Calculated properties

| Formula | Case | Method | Remark | Relative energy with respect to the wurtzite phase [meV per formula unit] |
|---|---|---|---|---|
| rock salt AlN with Dy on 4.17% of the cation sites | stress-free, one quasi-random Al46Dy2N48 cell | HSE06 on r2SCAN+rVV10 geometries | the same calculation in r2SCAN+rVV10 missed its lab check | 334.6 |